DFT results

According to DFT-r2SCAN, a free-standing (010) slab, 1.85 nm thick, of Si2 Ti1 (space group Fddd, no. 70) (a < b < c setting, 27 atomic planes, top and bottom Si-terminated and cleaved 0.72 Å above the next Ti plane, at 300 K, [100] transport direction, site-projected in atomic spheres) has a fraction of the ballistic conductance carried by layer 1 from the top (Si) of 1.7 %, a fraction of the ballistic conductance carried by layer 2 from the top (Ti) of 12.1 %, a fraction of the ballistic conductance carried by layer 3 from the top (Si) of 1.1 %, a fraction of the ballistic conductance carried by layer 4 from the top (Si) of 0.9 %, a fraction of the ballistic conductance carried by layer 5 from the top (Ti) of 8.1 % and a fraction of the ballistic conductance carried by layer 6 from the top (Si) of 0.9 %.